First-principles data

crystal & system & method & remark & result \\
\hline
CH$_{3}$OH* dissociation into CH$_{2}$OH* + H* on the Mo(321) surface at an acac coverage of 1.8 nm⁻² & 1.67 nm² cell, acac: acetylacetonate & rev-vdW-DF2 & not checked against measurements; the layer has a lower arrangement that the search missed & reaction energy E$_{rxn}$, non-interacting separate adsorbates -0.66 eV \\
Sn(NMe2)4 adsorbed on α-cristobalite SiO2(101) with 4.9 F per nm² & molecular adsorption, coverage 0.61 nm⁻² & r2SCAN+rVV10 & not checked against measurements & adsorption energy E$_{ads}$ (negative = exothermic) -0.88 eV \\
dissociation of adsorbed MoI$_{4}$ into MoI$_{3}$* and I* on Si-terminated Mo$_{3}$Si(110) bearing 7.4 CH$_{3}$ per nm² & A = 1.35 nm² & RPBE//rev-vdW-DF2 & the layer has a lower arrangement that the search missed; the layer rearranges into a higher form than its reference, and a lower one may exist; only an estimate, as no saddle converged; it binds differently on the clean surface & TS energy shift, covered minus clean surface, gas-referenced 3.69 eV \\
MgZnO$_{2}$ (Pmc21) with 6.25% of the Mg sites occupied by W (1.3×10²¹ cm⁻³) & ordered alloy, charge-neutral dopants repeated periodically, cell at the pristine-host r2SCAN lattice, dopant site symmetry m (Cs), spin-orbit omitted & TASK on r2SCAN geometries & not checked against measurements; another form is close in energy, and other methods may prefer it & mean energy of the majority-spin W d level in the conduction band relative to the VBM 5.22 eV; low-energy edge of the majority-spin tungsten d level in the conduction band, referenced to the valence band top 5.04 eV; maximum energy of the majority-spin W d-like conduction-band resonance above E$_{VBM}$ 5.43 eV; filling fraction of the majority-spin W d state in the conduction band 0.0 %; localisation on the W atom of the majority-spin W d band in the conduction band 62 % \\
single W adatom on the Fe(100) surface & - & r2SCAN+rVV10 & this method missed its lab check on metal adatoms & E$_{ads}$ (vs. isolated atom, negative = bound) -5.259 eV \\
gas-phase silyl group transfer between CrO$_{2}$Cl$_{2}$ and Si$_{2}$Cl$_{6}$ producing CrO$_{2}$(SiCl$_{3}$)Cl and SiCl$_{4}$ & - & ωB97X-D3(BJ) & a species has a lower, rearranged form & ΔS of reaction at 1 bar and 298 K 6.0 J/(mol K); zero-point vibrational energy contribution to the heat of reaction -1.1 kJ/mol \\
zircon-type HfSiO$_{4}$ & zinc replacing hafnium (Zn$_{\mathrm{Hf}}$), spin state with total moment 0 μB for defect charge 0 and 1 μB for defect charge -1, metastable form of the defect at charge -1 & hybrid DFT (HSE06) & a lower electronic state was found; one charge is never the lowest (negative U); one vibration describes it poorly; such values missed their lab check & Huang–Rhys factor for lattice relaxation after the charge-state change -1 → 0, evaluated in charge state 0 26; energy of the effective phonon mode at charge 0, 1D configuration coordinate for the 0/-1 transition 85 meV; Huang–Rhys factor for lattice relaxation after the charge-state change 0 → -1, evaluated in charge state -1 160; energy of the effective phonon mode at charge -1, 1D configuration coordinate for the 0/-1 transition 29 meV \\
CH3CCHCCH adsorbed on Al-terminated Ni2Al3(10-11) & - & rev-vdW-DF2 & - & nearest surface Al distance from adsorbate C 2.00 angstrom; longest intra-adsorbate C-C bond length 1.53 angstrom \\